| Compound | Case | Functional | Remark | Result |
|---|---|---|---|---|
| Ga substituting for Si at the type-B NiSi2(111)/Si(111) interface | impurity sheet density 1.95×10¹⁴ cm⁻² | r2SCAN | an idealized interface; this method failed its lab check | energy relative to the main interface site (in place of Si, in the third atomic layer of NiSi2) 0.00 eV; energy relative to the main interface site (in place of Si, in the interior of NiSi2) -0.48 eV |
| Te substituting for Ge or Si at the interface of Ge grown on Si0.25Ge0.75(001) | impurity sheet density 1.59×10¹⁴ cm⁻² | r2SCAN | the alloy is an ordered stand-in | energy relative to the main interface site (in place of Ge, in the first atomic layer of Ge) 0.03 eV; energy relative to the main interface site (in place of Ge, in the second atomic layer of Ge) 0.33 eV; energy relative to the main interface site (in place of Ge, in the interior of Ge) 0.05 eV |
| silicon replacing germanium at the interface between NiGe(212) and Ge(001) | impurity sheet density 1.55×10¹⁴ cm⁻² | r2SCAN | the contact is strongly strained; an idealized interface; this method failed its lab check | energy relative to the main interface site (in place of Ge, in the interior of NiGe) 0.07 eV |
| Te in place of Ge or Si at the interface of CoSi2(001) on Si0.5Ge0.5(001) | 1.62×10¹⁴ per cm² | r2SCAN | the contact is strongly strained; a lone dopant may differ; an idealized interface; this method failed its lab check | energy relative to the main interface site (in place of Si, in the first atomic layer of CoSi2) 0.00 eV; energy relative to the main interface site (in place of Si, in the second atomic layer of CoSi2) 0.37 eV; energy relative to the main interface site (in place of Si, in the interior of CoSi2) 0.94 eV |
| Ge substituting for Si at the type-B NiSi2(111)/Si(111) interface | impurity sheet density 1.95×10¹⁴ cm⁻² | HSE06 | an idealized interface; the same calculation in r2SCAN failed its lab check | energy relative to the main interface site (in place of Si, in the interior of Si) 0.01 eV; energy relative to the main interface site (in place of Si, in the third atomic layer of Si) 0.01 eV; energy relative to the main interface site (in place of Si, in the second atomic layer of Si) 0.01 eV; energy relative to the main interface site (in place of Si, in the first atomic layer of Si) 0.00 eV; energy relative to the main interface site (in place of Si, in the interior of NiSi2) 0.39 eV |
| interstitial Cu at the SiO2/Si(110) interface, graded model | impurity sheet density 1.59×10¹⁴ cm⁻² | r2SCAN | another sort of site lies lower; a nearly equal site gives another shift; energies inside the oxide are probably several eV too high; an idealized interface; this method failed its lab check | energy relative to the main interface site (as an interstitial, in the interior of Si) 0.05 eV; energy relative to the main interface site (as an interstitial, in the interface) 0.00 eV; energy relative to the main interface site (in place of O, in the interface) -0.22 eV; energy relative to the main interface site (in place of O, in the interior of SiO2) 1.57 eV; energy relative to the main interface site (as an interstitial, in the interior of SiO2) 1.98 eV |
| interstitial copper atom at the interface of In0.5Ga0.5As grown on (001)-oriented InP | impurity sheet density 1.43×10¹⁴ cm⁻² | r2SCAN | - | energy relative to the main interface site (as an interstitial, in the interior of InP) 0.03 eV; energy relative to the main interface site (as an interstitial, in the interface) 0.00 eV; energy relative to the main interface site (as an interstitial, in the interior of In0.5Ga0.5As) -0.01 eV |
| Fe in place of Al or In at the interface of In0.5Al0.5As on InP(001) | 1.43×10¹⁴ per cm² | r2SCAN | - | energy relative to the main interface site (in place of Al, in the interior of In0.5Al0.5As) 0.12 eV |